Simulation summary

Compound & Theory & Remark & Thermochemical onset at 0 K [eV] \\
\hline
gas-phase dissociative electron attachment e⁻ + V(NEtMe) → V⁻ + NEtMe & CCSD(T)//ωB97X-D3(BJ) & not checked against measurements & 2.61 \\